Simulation summary

r2SCAN+rVV10 predicts that the (112̄2) surface of BiCo₂O₆ (P3̄1m) has a work function φ of 6.2 eV. the study of a defect in HSE06 (with r2SCAN's lattice and size correction) gives H on O's site in HfO2 (Pca21) a depth of the defect donor level from the conduction band edge (HSE06 hybrid functional) of 1.14 eV, an acceptor transition level of the defect above the valence band maximum (HSE06) of 4.94 eV and a distance of the deepest charge transition level from the closer band edge, calculated with HSE06 of 1.14 eV. DFT (r2SCAN) predicts that Al₅Co₂Ta (I4/mmm) has a bulk modulus of 162 GPa. an optimally tuned hybrid with spin-orbit coupling gives GeO₄Si (I4̄) a calculated VBM–CBM gap of 9.0 eV. DFT (r2SCAN) predicts that N₅Y₄Zr (I4/m) has a D_calc of 6.13 g/cm³, a formation energy ΔEcp relative to the most competing phases of 9 meV atom⁻¹, an atomisation energy per atom of 6.58 eV per atom and a total DOS at the Fermi energy of 0.15 per eV per atom. the study of a defect (r2SCAN, against HSE06's band edges, with one trapped carrier's self-interaction removed) predicts that a substitutional K impurity at the Sr site in BaO₃Sr₂ (P3̄m1) has a defect formation enthalpy at mid-gap EF under the growth conditions most favourable to the defect of -0.30 eV and a defect formation energy at mid-gap on the lowest-energy site under the most favorable growth conditions of -0.30 eV. hybrid DFT (HSE06) gives BeCd₁₅O₁₆ (Im3̄m) (spin polarisation off) an enthalpy of formation of -1.0 eV per atom. DFT (r2SCAN) gives Ni₉ScU₂ (R3m) (remark: the magnetic order is undecided) a total magnetic moment per atom of 0.3 μB per atom. DFT (r2SCAN) predicts that AsLaPd₂ (Pnma) has a D_calc of 8.77 g/cm³, a formation energy ΔEcp relative to the most competing phases of 79 meV atom⁻¹, an atomisation energy per atom of 4.76 eV per atom and a total DOS at the Fermi energy of 0.06 per eV per atom. optB86b-vdW gives BSeTa (R3̄m) an average volume per atom of 15 A^3/atom. HSEsol predicts that GaSb₁₆Si₇Zn₈ (I4̄) has an enthalpy of formation of 0.0 eV per atom. r2SCAN+rVV10 gives Hg₂NpO₄ (P2₁/c) a bulk modulus of 52 GPa. hybrid DFT (HSE06) gives wurtzite ZnO (P63mc) (remark: or more) a HSE06 minimum direct CB1–CB2 splitting near the CBM of 3 eV. DFT (r2SCAN) gives AgPbTm (P6̄2m) an enthalpy of formation of -0.4 eV per atom. DFT (r2SCAN) predicts that C₂₇Hf₁₈NTi₉ (C2/m) (spin polarisation off) has an enthalpy of formation of -1.0 eV per atom. HSE06+D3 gives In₂SSn (I4̄2d) a calculated VBM–CBM gap of 0.4 eV. r2SCAN+rVV10 gives the (001) surface of Mg₂OsY₂ (I4/mmm) a surface energy γ of 0.9 J m-2. r2SCAN, with a whole hole gives CoSi26C27 (F-43m) (element: Co, hole: whole) (remark: may be 1 to 2 eV off in a magnet with no gap) a Co K-edge E0 (first inflection, FCH) of 7716.8 eV, a Co K-edge first-peak energy with a full core hole of 7717.5 eV and a Co K-edge XANES main peak position with a full core hole of 7734.0 eV. DFT (r2SCAN) predicts that LaAu2Si2 (I4/mmm) has a bulk modulus of 117 GPa. DFT (r2SCAN) gives the (100) surface of Ge₂SiSn (I4̄2d) a VBM depth below vacuum of 5.0 eV. DFT (r2SCAN) predicts that the (101̄2) surface of Ge₃Mn₁₀Sn₃ (P6̄2m) has a surface energy γ of 0.8 J m-2. DFT (r2SCAN) predicts that the (201̄) surface of CuGa₃Mg₃ (C2/m) (remark: on (20−1), next to Ga and Mg) has a dissociative adsorption barrier of gas-phase H₂ (r2SCAN) of 0.73 eV, a r2SCAN energy of H₂ fragments coadsorbed on neighboring sites of -0.16 eV and a H₂ dissociation TS energy (r2SCAN) of 0.73 eV. r2SCAN, harmonic gives O₂Sn₃Sr₉ (P3̄m1) a minimum optical phonon frequency at q = 0 (r2SCAN, imaginary given as negative) of 33 cm^-1, a largest vibrational wavenumber at the Brillouin-zone centre (r2SCAN, LO shift omitted) of 304 cm^-1, an ω_min at cell-doubling q-points (r2SCAN, negative if imaginary) of -21 cm^-1, a largest imaginary phonon frequency (r2SCAN, given as negative, 0 if none) of -21 cm^-1 and a maximum phonon frequency (r2SCAN) of 315 cm^-1. DFT (r2SCAN) gives the (100) surface of TaVW (Imma) a surface energy γ of 3.4 J m-2. r2SCAN+rVV10 predicts that the (100) surface of Cs₂LiO₄V (Cmc2₁) has an ionization potential (semilocal DFT) of 6.07 eV and an E_vac − E_CBM (semilocal DFT) of 1.65 eV. r2SCAN, without spin-orbit coupling, over all directions predicts that Y2Se3 (Fddd) has an effective mass of electrons of 0.45 mₑ. r2SCAN+rVV10 gives the (201) surface of Hf₂N₃Zr₂ (C2/m) a work function φ of 3.5 eV. DFT (r2SCAN) gives a neutral Zn vacancy defect in HfPtZn (Pnma) a change in net magnetic moment per vacancy of 0.00 Bohr magnetons. DFT (r2SCAN) predicts that the (101̄) surface of O₆Sc₃Y (P2₁/m) has a surface energy γ of 1.5 J m-2. r2SCAN+rVV10 predicts that the (101̄2) surface of BaCu₂GeS₄ (P3₁21) (remark: about 0.3 eV less on a face of like energy) has an E_vac − E_CBM (semilocal DFT) of 3.43 eV and an ionization potential (semilocal DFT) of 4.92 eV. r2SCAN+rVV10 gives the (211) surface of OsTcTi₂ (Fm3̄m) a work function φ of 4.1 eV. DFT (PBEsol) predicts that the (001) surface of AlCTa₃ (Cmcm) has a surface energy γ of 2.7 J m-2.